Calculations on Sc5Te2 in Cmcm with r²SCAN yield a n(Sc 3d) per atom summed over filled states of 2.1, a normalized first moment of the occupied Sc 3d projected density of states about EF of -1.43 eV, a n(Te 5s) per atom summed over filled states of 1.7, a normalized first moment of the occupied Te 5s projected density of states about EF of -13.06 eV, a n(Te 5p) per atom summed over filled states of 4.5 and a normalized first moment of the occupied Te 5p projected density of states about EF of -4.87 eV.

Calculations on MgCoP4O12 in C2/c with r2SCAN+U yield a n(Co 3d) per atom summed over filled states of 7.2, an occupied Co 3d band centre relative to the VBM of -2.18 eV, a n(P 3p) per atom summed over filled states of 1.1, an occupied P 3p band centre relative to the VBM of -6.54 eV, a n(O 2p) per atom summed over filled states of 5.0 and an occupied O 2p band centre relative to the VBM of -3.89 eV.

With r2SCAN+rVV10, we obtain for C12H32O22Yb2 in P-1 a n(Yb 5d) per atom summed over filled states of 1.1, an occupied Yb 5d band centre relative to the VBM of -3.80 eV, a n(Yb 4f) per atom summed over filled states of 13, an occupied Yb 4f band centre relative to the VBM of -1.23 eV, a n(H 1s) per atom summed over filled states of 0.5 and an occupied H 1s band centre relative to the VBM of -5.54 eV.

Calculations on Y2Ga2Al3 in C2/m with r²SCAN yield a n(Al 3p) per atom summed over filled states of 2.1 and a normalized first moment of the occupied Al 3p projected density of states about EF of -3.12 eV.

With r²SCAN, we obtain for Tm4Os7Ge6 in Im-3m a n(Tm 5d) per atom summed over filled states of 2.2, a normalized first moment of the occupied Tm 5d projected density of states about EF of -3.11 eV, a n(Os 5d) per atom summed over filled states of 7.1, a normalized first moment of the occupied Os 5d projected density of states about EF of -2.40 eV, a n(Ge 4s) per atom summed over filled states of 1.3 and a normalized first moment of the occupied Ge 4s projected density of states about EF of -9.17 eV.

Calculations on TlIO3 in R3m with r²SCAN yield a n(Tl 6s) per atom summed over filled states of 1.9, an occupied Tl 6s band centre relative to the VBM of -2.69 eV, a n(Tl 6p) per atom summed over filled states of 0.5, an occupied Tl 6p band centre relative to the VBM of -2.63 eV, a n(I 5p) per atom summed over filled states of 2.2 and an occupied I 5p band centre relative to the VBM of -5.05 eV.

Calculations on Li8TiO6 in P6_3cm with r²SCAN yield a n(Ti 3d) per atom summed over filled states of 2.1, an occupied Ti 3d band centre relative to the VBM of -3.02 eV, a n(O 2p) per atom summed over filled states of 5.3 and an occupied O 2p band centre relative to the VBM of -1.73 eV.

Calculations on LaNiCuAl5 in Imm2 with r²SCAN yield a n(La 5d) per atom summed over filled states of 2.3, a normalized first moment of the occupied La 5d projected density of states about EF of -2.48 eV, a n(La 4f) per atom summed over filled states of 0.2, a normalized first moment of the occupied La 4f projected density of states about EF of -1.63 eV, a n(Ni 3d) per atom summed over filled states of 8.9 and a normalized first moment of the occupied Ni 3d projected density of states about EF of -2.48 eV.

Calculations on CeFe2Al8 in Pbam with r²SCAN yield a n(Al 3p) per atom summed over filled states of 2.1 and a normalized first moment of the occupied Al 3p projected density of states about EF of -3.73 eV.

Calculations on CsPu(SO4)2 in R-3 with r2SCAN+U yield a n(Cs 5p) per atom summed over filled states of 6.0, an occupied Cs 5p band centre relative to the VBM of -7.24 eV, a n(Pu 6d) per atom summed over filled states of 1.1, an occupied Pu 6d band centre relative to the VBM of -6.12 eV, a n(Pu 5f) per atom summed over filled states of 5.2 and an occupied Pu 5f band centre relative to the VBM of -0.49 eV.

Calculations on Tl6AtBr5 in C2/m with r2SCAN+rVV10 yield a n(Tl 6s) per atom summed over filled states of 1.9, an occupied Tl 6s band centre relative to the VBM of -4.10 eV, a n(Tl 6p) per atom summed over filled states of 0.8, a n(At 6p) per atom summed over filled states of 5.1, an occupied At 6p band centre relative to the VBM of -1.40 eV and a n(Br 4p) per atom summed over filled states of 5.4.

With r²SCAN, we obtain for Sc4AuAsTe2 in P2/m a n(As 4p) per atom summed over filled states of 4.1, a normalized first moment of the occupied As 4p projected density of states about EF of -3.20 eV, a n(Te 5s) per atom summed over filled states of 1.7, a normalized first moment of the occupied Te 5s projected density of states about EF of -12.30 eV, a n(Te 5p) per atom summed over filled states of 4.7 and a normalized first moment of the occupied Te 5p projected density of states about EF of -3.88 eV.

With r²SCAN, we obtain for Au5Al4 in Immm a n(Au 5d) per atom summed over filled states of 9.6, a normalized first moment of the occupied Au 5d projected density of states about EF of -5.57 eV, a n(Al 3p) per atom summed over filled states of 2.4 and a normalized first moment of the occupied Al 3p projected density of states about EF of -4.82 eV.

With r²SCAN, we obtain for LaGdZn2As2O2 in P4mm a n(La 5d) per atom summed over filled states of 1.4, an occupied La 5d band centre relative to the VBM of -4.21 eV, a n(La 4f) per atom summed over filled states of 0.2, an occupied La 4f band centre relative to the VBM of -3.15 eV, a n(Gd 5d) per atom summed over filled states of 1.3 and an occupied Gd 5d band centre relative to the VBM of -4.23 eV.

Calculations on Ba4LaNb3O12 in Fmm2 with r²SCAN yield a n(Nb 4d) per atom summed over filled states of 2.8, a normalized first moment of the occupied Nb 4d projected density of states about EF of -5.70 eV, a n(O 2p) per atom summed over filled states of 5.0 and a normalized first moment of the occupied O 2p projected density of states about EF of -5.26 eV.

With r2SCAN+rVV10, we obtain for C16H18Cl2N4 in P-1 a n(C 2p) per atom summed over filled states of 2.8, an occupied C 2p band centre relative to the VBM of -5.37 eV, a n(H 1s) per atom summed over filled states of 0.7, an occupied H 1s band centre relative to the VBM of -5.65 eV, a n(N 2p) per atom summed over filled states of 3.5 and an occupied N 2p band centre relative to the VBM of -3.88 eV.

With r²SCAN, we obtain for Sc3Co2Ga4 in C2/m a n(Ga 4p) per atom summed over filled states of 2.6 and a normalized first moment of the occupied Ga 4p projected density of states about EF of -2.60 eV.

Calculations on Y6NiRu5 in Cmmm with r²SCAN yield a n(Y 4d) per atom summed over filled states of 2.1, a normalized first moment of the occupied Y 4d projected density of states about EF of -1.84 eV, a n(Ni 3d) per atom summed over filled states of 8.9, a normalized first moment of the occupied Ni 3d projected density of states about EF of -1.68 eV, a n(Ru 4d) per atom summed over filled states of 7.5 and a normalized first moment of the occupied Ru 4d projected density of states about EF of -1.46 eV.

With r2SCAN+U+rVV10, we obtain for Mn5SnCl12 in C2/m a n(Mn 3d) per atom summed over filled states of 5.2, an occupied Mn 3d band centre relative to the VBM of -3.38 eV, a n(Sn 5s) per atom summed over filled states of 2.0, an occupied Sn 5s band centre relative to the VBM of -4.49 eV, a n(Sn 5p) per atom summed over filled states of 1.4 and a n(Cl 3p) per atom summed over filled states of 5.6.

Calculations on C36H30Br2MnO2P2 in P1 with r2SCAN+rVV10 yield a n(Mn 3d) per atom summed over filled states of 5.2, an occupied Mn 3d band centre relative to the VBM of -1.43 eV, a n(H 1s) per atom summed over filled states of 0.7, an occupied H 1s band centre relative to the VBM of -6.13 eV, a n(C 2p) per atom summed over filled states of 2.9 and an occupied C 2p band centre relative to the VBM of -4.97 eV.

Calculations on Ni14SiP in P4/mmm with r²SCAN yield a n(Ni 3d) per atom summed over filled states of 8.8, a normalized first moment of the occupied Ni 3d projected density of states about EF of -2.32 eV, a n(Si 3p) per atom summed over filled states of 3.1, a normalized first moment of the occupied Si 3p projected density of states about EF of -5.18 eV, a n(P 3p) per atom summed over filled states of 3.8 and a normalized first moment of the occupied P 3p projected density of states about EF of -6.02 eV.

Calculations on NiAu6Zn3 in P21/m with r²SCAN yield a n(Ni 3d) per atom summed over filled states of 9.0, a normalized first moment of the occupied Ni 3d projected density of states about EF of -1.03 eV, a n(Au 5d) per atom summed over filled states of 9.8, a normalized first moment of the occupied Au 5d projected density of states about EF of -4.84 eV, a n(Zn 3d) per atom summed over filled states of 10 and a normalized first moment of the occupied Zn 3d projected density of states about EF of -7.81 eV.

Calculations on SrMg4Al in Pmma with r²SCAN yield a n(Al 3p) per atom summed over filled states of 3.9 and a normalized first moment of the occupied Al 3p projected density of states about EF of -2.19 eV.

Calculations on Mg5Sn2 in Ibam with r²SCAN yield a n(Sn 5s) per atom summed over filled states of 1.8, a normalized first moment of the occupied Sn 5s projected density of states about EF of -8.00 eV, a n(Sn 5p) per atom summed over filled states of 4.3 and a normalized first moment of the occupied Sn 5p projected density of states about EF of -3.06 eV.

With r²SCAN, we obtain for YMg2Co9 in R-3m a n(Y 4d) per atom summed over filled states of 2.5, a normalized first moment of the occupied Y 4d projected density of states about EF of -2.87 eV, a n(Co 3d) per atom summed over filled states of 7.8 and a normalized first moment of the occupied Co 3d projected density of states about EF of -2.71 eV.

Calculations on Y(CN2)F in Cmcm with r²SCAN yield a n(Y 4d) per atom summed over filled states of 1.1, an occupied Y 4d band centre relative to the VBM of -4.28 eV, a n(C 2p) per atom summed over filled states of 1.9, an occupied C 2p band centre relative to the VBM of -5.09 eV, a n(N 2p) per atom summed over filled states of 3.9 and an occupied N 2p band centre relative to the VBM of -3.45 eV.

With r²SCAN, we obtain for Ba2NiCoN2 in Pmmm a n(Ba 5p) per atom summed over filled states of 6.0, a normalized first moment of the occupied Ba 5p projected density of states about EF of -13.12 eV, a n(Ni 3d) per atom summed over filled states of 8.7, a normalized first moment of the occupied Ni 3d projected density of states about EF of -2.05 eV, a n(Co 3d) per atom summed over filled states of 7.7 and a normalized first moment of the occupied Co 3d projected density of states about EF of -1.92 eV.

With r2SCAN+rVV10, we obtain for RbHgInI2 in C2/m a n(Rb 4p) per atom summed over filled states of 6.0, an occupied Rb 4p band centre relative to the VBM of -11.30 eV, a n(Hg 5d) per atom summed over filled states of 10, an occupied Hg 5d band centre relative to the VBM of -6.35 eV, a n(In 5s) per atom summed over filled states of 1.9 and an occupied In 5s band centre relative to the VBM of -3.61 eV.

Calculations on CsCuZn2Cl6 in C2/c with r2SCAN+rVV10 yield a n(Cl 3p) per atom summed over filled states of 5.7 and an occupied Cl 3p band centre relative to the VBM of -3.57 eV.

Calculations on La3GaTe6 in Cmc2_1 with r2SCAN+rVV10 yield a n(Te 5s) per atom summed over filled states of 1.7, an occupied Te 5s band centre relative to the VBM of -10.30 eV, a n(Te 5p) per atom summed over filled states of 4.5 and an occupied Te 5p band centre relative to the VBM of -1.83 eV.

Calculations on Pd2PtTe6 in C2/m with r2SCAN+rVV10 yield a n(Pd 4d) per atom summed over filled states of 9.1, a normalized first moment of the occupied Pd 4d projected density of states about EF of -4.01 eV, a n(Pt 5d) per atom summed over filled states of 8.8, a normalized first moment of the occupied Pt 5d projected density of states about EF of -4.25 eV, a n(Te 5s) per atom summed over filled states of 1.9 and a normalized first moment of the occupied Te 5s projected density of states about EF of -11.63 eV.

Calculations on Pb3Zn3(TeO6)(PO4)2 in P321 with r²SCAN yield a n(Pb 6s) per atom summed over filled states of 1.9, an occupied Pb 6s band centre relative to the VBM of -4.87 eV, a n(Pb 6p) per atom summed over filled states of 0.9, an occupied Pb 6p band centre relative to the VBM of -2.82 eV, a n(Zn 3d) per atom summed over filled states of 9.9 and an occupied Zn 3d band centre relative to the VBM of -3.89 eV.